DFT results

Compound  Space group  Method  States at the Fermi level [per eV per atom]
AuLaSi₃Sr  Fmmm  r2SCAN meta-GGA  0.43
HfTi4Te8  C2  r2SCAN+rVV10  0.49
Al₂Cu₂HfMgPd₂  P4̄m2  r2SCAN meta-GGA  0.38
TbNiBC  P4/nmm  r2SCAN meta-GGA  0.17
MnMoRh₁₄  P4/mmm  r2SCAN meta-GGA  1.12
Sc12AgAl3  P4/mmm  r2SCAN meta-GGA  0.91
Ga₃SiSr₂  P6̄m2  r2SCAN meta-GGA  0.36
Zn3GaAl12  P4/mmm  r2SCAN meta-GGA  0.34
GaGeLa  P3m1  r2SCAN meta-GGA  0.17
InLi₂MnS₄  P2/m  r2SCAN meta-GGA  0.22
Cu₂Pt₃Rh  P4/mmm  r2SCAN meta-GGA  0.80
Er₅Ga₃  P6₃/mcm  r2SCAN meta-GGA  0.91
MnNiRhIn  F-43m  r2SCAN meta-GGA  0.27
Zr3Ni7As4  C2/m  r2SCAN meta-GGA  0.53
Sb₂Se  P2/m  r2SCAN+rVV10  0.36
Pt5Al2Si  Pbam  r2SCAN meta-GGA  0.37
Fe₂Ge₂Nd  I4/mmm  r2SCAN meta-GGA  0.42
Sc2PTe  P63/mmc  r2SCAN meta-GGA  0.50
PtSe₃Y₄  Cmmm  r2SCAN meta-GGA  0.51
YZrTe4  P2/m  r2SCAN+rVV10  0.41
Mg₂Pd₂Pt₃  C2/m  r2SCAN meta-GGA  0.66
Al₆GaZn₅  C2/m  r2SCAN meta-GGA  0.32
Ga₂Ir₂LaSr  P3̄m1  r2SCAN meta-GGA  0.61
Sr2Rh4GeSb3  P-4m2  r2SCAN meta-GGA  0.61